Calculated properties

GeZrO4 [Cmmm], (010) surface, 10.0 Å film | PBEsol | ionisation energy 6.96 eV
ordered InTe0.5Se0.5 [P3m1], 2D form, 2 layers thick | HSE06@PBE | calculated direct band gap 1.392 eV
Ge2Bi2Te5 [Cm] | PET-MAD-S 1.6 (machine-learned potential) | volume 33.4 Å^3/atom
WSiC2 [R3m] | r2SCAN+rVV10 | mean density of states in a window of roughly ±0.4 eV centred on E_F 0.374 states/eV per atom
cobalt metal, (111) thin film, approximately 8 Å thick | PBEsol | lattice parameter a 2.450 angstrom | average distance from each atom to its closest neighbor 2.394 angstrom | distance between the outermost atomic planes 5.918 angstrom
zinc-blende GaAs [F-43m], (110) surface, 4.1 Å film | r2SCAN+D3(BJ)+SOC | calculated direct band gap 2.026 eV; vs measured: bulk GaAs (F-43m): band gap = 1.42 eV (300 K, bulk)
ordered GaP0.2As0.8 [R3m] | PBE | volume 23.1 Å^3/atom
hexagonal gallium monotelluride [P63/mmc], 2D form, 4 layers thick | PBE+D3(BJ) | ionisation energy 4.61 eV; vs measured: GaTe (C2/m): ionisation energy = 4.95 eV
ordered In0.5Ga0.5AlO3 [R3], V_O⁰ (3-fold site), relative to the pure elements, supercell of 40 atoms | PBE (remark: doubtful: it includes the strain energy of another functional's geometry) | defect formation enthalpy ΔH_f 4.85 eV
Ga3In3S3Te2Se, 2D form | LDA | calculated E_gap 1.86 eV
ordered Cd0.5Zn0.5Se(010) surface [Pmc21], film thickness 21.6 Å | PBEsol+U (remark: doubtful: it includes the strain energy of another functional's geometry) | specific surface energy 0.35 J/m²
rock-salt AgCl [Fm-3m] | PBEsol | maximum zone-centre phonon frequency ω_max of the modelled cell 190.8 cm^-1